At the TASK on r2SCAN geometries level, BP (F-43m) with a substitutional silicon concentration of 1.3×10²¹ cm⁻³ (3.12% of the phosphorus sublattice) (neutral dopants arranged periodically, fixed undoped r2SCAN cell, without spin-orbit interaction) (remark: the same calculation in HSE06 missed its lab check) shows an optical effective mass of the undoped host at the same hole concentration in the rigid-band approximation of 0.374 m₀ and an unscreened plasma energy of the undoped host in the rigid-band approximation at the same hole concentration of 2.22 eV.

At the DFT-r2SCAN level, AlP (F-43m) with a substitutional selenium concentration of 1.5×10²¹ cm⁻³ (6.25% of the phosphorus sublattice) (neutral dopants arranged periodically, fixed undoped r2SCAN cell, without spin-orbit interaction) (remark: the same calculation in HSE06 missed its lab check) shows a m*<sub>opt</sub> (undoped host, rigid bands, same electron concentration) of 0.458 m₀ and a bare plasma energy for the same number of electrons in the rigid bands of the undoped host of 2.14 eV.

At the DFT-r2SCAN level, GaP (F-43m) with a substitutional tin concentration of 1.5×10²¹ cm⁻³ (6.25% of the gallium sublattice) (neutral dopants arranged periodically, fixed undoped r2SCAN cell, without spin-orbit interaction) (remark: the same calculation in HSE06 missed its lab check) shows a m*<sub>opt</sub> (undoped host, rigid bands, same electron concentration) of 0.402 m₀ and a bare plasma energy for the same number of electrons in the rigid bands of the undoped host of 2.30 eV.

According to DFT-r2SCAN, BAs (F-43m) with a substitutional magnesium concentration of 2.3×10²¹ cm⁻³ (6.25% of the boron sublattice) (neutral dopants arranged periodically, fixed undoped r2SCAN cell, without spin-orbit interaction) (remark: the same calculation in HSE06 missed its lab check) has an optical effective mass of the undoped host at the same hole concentration in the rigid-band approximation of 0.379 m₀ and an unscreened plasma energy of the undoped host in the rigid-band approximation at the same hole concentration of 2.88 eV.

At the TASK on r2SCAN+rVV10 geometries level, 2H-MoSe<sub>2</sub>:Sb (P63/mmc, [Sb] = 3.2×10²⁰ cm⁻³, 1% of Se sites) (neutral dopants periodically arranged in the layered bulk, cell fixed to the undoped r2SCAN+rVV10 one, spin-orbit interaction omitted) (remark: the same calculation in HSE06 missed its lab check) shows an optical effective mass of the undoped host at the same hole concentration in the rigid-band approximation of 0.909 m₀ and an unscreened plasma energy of the undoped host in the rigid-band approximation at the same hole concentration of 0.700 eV.

At the DFT-r2SCAN level, BP (F-43m) with Ge replacing 1.56% of the P atoms (6.7×10²⁰ cm⁻³) (neutral dopants arranged periodically, fixed undoped r2SCAN cell, without spin-orbit interaction) (remark: the same calculation in HSE06 missed its lab check) shows an optical effective mass of the undoped host at the same hole concentration in the rigid-band approximation of 0.394 m₀ and an unscreened plasma energy of the undoped host in the rigid-band approximation at the same hole concentration of 1.53 eV.

At the LAK on r2SCAN geometries level, AlAs (F-43m) with Te on 1.56% of the As sites (3.4×10²⁰ cm⁻³) (periodic array of neutral dopants, at the undoped r2SCAN lattice, no spin-orbit coupling) (remark: the same calculation in HSE06 missed its lab check) shows a m*<sub>opt</sub> (undoped host, rigid bands, same electron concentration) of 0.404 m₀ and a bare plasma energy for the same number of electrons in the rigid bands of the undoped host of 1.08 eV.

At the TASK on r2SCAN+rVV10 geometries level, V-doped 2H-WSe<sub>2</sub> (P63/mmc, 12.5% of W sites substituted, 2.0×10²¹ cm⁻³) (neutral dopants periodically arranged in the layered bulk, cell fixed to the undoped r2SCAN+rVV10 one, spin-orbit interaction omitted) (remark: the same calculation in HSE06 missed its lab check) shows an optical effective mass of the undoped host at the same hole concentration in the rigid-band approximation of 0.867 m₀ and an unscreened plasma energy of the undoped host in the rigid-band approximation at the same hole concentration of 1.79 eV.

At the r2SCAN on r2SCAN+rVV10 geometries level, 2H-WSe<sub>2</sub>:Ti (P63/mmc, [Ti] = 6.7×10²⁰ cm⁻³, 4.17% of W sites) (neutral dopants periodically arranged in the layered bulk, cell fixed to the undoped r2SCAN+rVV10 one, spin-orbit interaction omitted) (remark: the same calculation in HSE06 missed its lab check) shows an optical effective mass of the undoped host at the same hole concentration in the rigid-band approximation of 0.869 m₀ and an unscreened plasma energy of the undoped host in the rigid-band approximation at the same hole concentration of 1.46 eV.

According to TASK on r2SCAN geometries, α-Ga<sub>2</sub>O<sub>3</sub> (R-3c) with Zr at 6.25% of the Ga positions and a dopant density of 2.6 × 10²¹ /cm³ (neutral dopants arranged periodically, fixed undoped r2SCAN cell, without spin-orbit interaction) (remark: the same calculation in HSE06 missed its lab check; dopant states pin the Fermi level, so the carrier count is an estimate) has a m*<sub>opt</sub> (undoped host, rigid bands, same electron concentration) of 0.508 m₀ and a bare plasma energy for the same number of electrons in the rigid bands of the undoped host of 2.40 eV.

At the TASK on r2SCAN geometries level, heavily Cd-doped GaAlAs<sub>2</sub> (P-4m2) with 6.25% substitution on the Ga sublattice (6.8×10²⁰ cm⁻³) (periodically doped ordered alloy, neutral impurities, r2SCAN cell parameters from before doping, excluding SOC) (remark: the same calculation in HSE06 missed its lab check) shows an optical effective mass of the undoped host at the same hole concentration in the rigid-band approximation of 0.479 m₀ and an unscreened plasma energy of the undoped host in the rigid-band approximation at the same hole concentration of 1.40 eV.

According to TASK on r2SCAN geometries, Si3Ge (P-4m2) with Te on 3.12% of the Ge sites (3.8×10²⁰ cm⁻³) (ordered alloy, periodic array of neutral dopants, at the undoped r2SCAN lattice, no spin-orbit coupling) (remark: the same calculation in HSE06 missed its lab check; the sampled k-points may miss some valleys) has an optical effective mass m*<sub>opt</sub> of the dopant-free host with as many extra electrons and a uniform neutralizing background of 0.430 m₀ and an unscreened plasma frequency of the undoped host with the same number of electrons in a jellium background of 1.55 eV.

According to LAK on r2SCAN+rVV10 geometries, 2H-WSe<sub>2</sub>:Sb (P63/mmc, [Sb] = 3.2×10²⁰ cm⁻³, 1% of Se sites) (neutral dopants periodically arranged in the layered bulk, cell fixed to the undoped r2SCAN+rVV10 one, spin-orbit interaction omitted) (remark: the same calculation in HSE06 missed its lab check) has an optical effective mass of the undoped host at the same hole concentration in the rigid-band approximation of 0.827 m₀ and an unscreened plasma energy of the undoped host in the rigid-band approximation at the same hole concentration of 0.733 eV.

According to TASK on r2SCAN geometries, heavily B-doped Si<sub>3</sub>Ge (P-4m2) with 0.521% substitution on the Si sublattice (1.9×10²⁰ cm⁻³) (ordered-alloy host, neutral dopant superlattice, 4 Si nearest neighbors, lattice fixed at the undoped r2SCAN value, -42m site, without SOC) (remark: the same calculation in HSE06 missed its lab check; another form is close in energy, and other methods may prefer it) has an optical effective mass of the undoped host at the same hole concentration in the rigid-band approximation of 0.286 m₀ and an unscreened plasma energy of the undoped host in the rigid-band approximation at the same hole concentration of 0.952 eV.

According to LAK on r2SCAN+rVV10 geometries, 2H-WSe2 (P63/mmc) with P on 1% of the Se sites (3.2×10²⁰ cm⁻³) (bulk layered crystal, periodic array of neutral dopants, at the undoped r2SCAN+rVV10 lattice, no spin-orbit coupling) (remark: the same calculation in HSE06 missed its lab check; the sampled k-points may miss some valleys) has an optical mass m<sub>opt</sub> with the acceptors replaced by host atoms and jellium at the same hole count of 0.828 m₀ and an unscreened plasma energy of the undoped host at the same hole concentration with a jellium background of 0.733 eV.

According to DFT-r2SCAN, AlP (F-43m) with a substitutional magnesium concentration of 1.5×10²¹ cm⁻³ (6.25% of the aluminum sublattice) (neutral dopants arranged periodically, fixed undoped r2SCAN cell, without spin-orbit interaction) (remark: the same calculation in HSE06 missed its lab check) has an optical effective mass of the undoped host at the same hole concentration in the rigid-band approximation of 0.666 m₀ and an unscreened plasma energy of the undoped host in the rigid-band approximation at the same hole concentration of 1.77 eV.

According to HSE06 on r2SCAN geometries, BAs (F-43m) with a substitutional selenium concentration of 2.3×10²¹ cm⁻³ (6.25% of the arsenic sublattice) (neutral dopants arranged periodically, fixed undoped r2SCAN cell, without spin-orbit interaction) (remark: this method missed its lab check) has a m*<sub>opt</sub> (undoped host, rigid bands, same electron concentration) of 0.392 m₀ and a bare plasma energy for the same number of electrons in the rigid bands of the undoped host of 2.83 eV.

At the TASK on r2SCAN geometries level, zinc-doped InAlP<sub>2</sub> (P-4m2) with [Zn_In] = 1.4×10²¹ cm⁻³ (12.5% of that sublattice) (periodically doped ordered alloy, neutral impurities, r2SCAN cell parameters from before doping, excluding SOC) (remark: the same calculation in HSE06 missed its lab check) shows an optical effective mass of the undoped host at the same hole concentration in the rigid-band approximation of 0.676 m₀ and an unscreened plasma energy of the undoped host in the rigid-band approximation at the same hole concentration of 1.67 eV.

At the HSE06 on r2SCAN+rVV10 geometries level, Cl-doped 2H-WSe<sub>2</sub> (P63/mmc, 6.25% of Se sites substituted, 2.0×10²¹ cm⁻³) (neutral dopants periodically arranged in the layered bulk, cell fixed to the undoped r2SCAN+rVV10 one, spin-orbit interaction omitted) (remark: this method missed its lab check) shows a m*<sub>opt</sub> (undoped host, rigid bands, same electron concentration) of 0.582 m₀ and a bare plasma energy for the same number of electrons in the rigid bands of the undoped host of 2.18 eV.

According to DFT-r2SCAN, Si3Ge (P-4m2) with Ga on 0.694% of the Si sites (2.5×10²⁰ cm⁻³) (ordered alloy, periodic array of neutral dopants, site beside 2 Si and 2 Ge, at the undoped r2SCAN lattice, site symmetry mm2, no spin-orbit coupling) (remark: the same calculation in HSE06 missed its lab check; another form is close in energy, and other methods may prefer it) has an optical effective mass of the undoped host at the same hole concentration in the rigid-band approximation of 0.317 m₀ and an unscreened plasma energy of the undoped host in the rigid-band approximation at the same hole concentration of 1.05 eV.

According to LAK on r2SCAN geometries, boron-doped 3C-SiC (F-43m) with [B_Si] = 7.6×10²⁰ cm⁻³ (1.56% of that sublattice) (neutral dopants arranged periodically, fixed undoped r2SCAN cell, without spin-orbit interaction) (remark: the same calculation in HSE06 missed its lab check) has an optical effective mass of the undoped host at the same hole concentration in the rigid-band approximation of 0.692 m₀ and an unscreened plasma energy of the undoped host in the rigid-band approximation at the same hole concentration of 1.23 eV.

According to LAK on r2SCAN geometries, AlAs (F-43m) with Cd on 3.12% of the Al sites (6.8×10²⁰ cm⁻³) (periodic array of neutral dopants, at the undoped r2SCAN lattice, no spin-orbit coupling) (remark: the same calculation in HSE06 missed its lab check) has an optical effective mass of the undoped host at the same hole concentration in the rigid-band approximation of 0.568 m₀ and an unscreened plasma energy of the undoped host in the rigid-band approximation at the same hole concentration of 1.29 eV.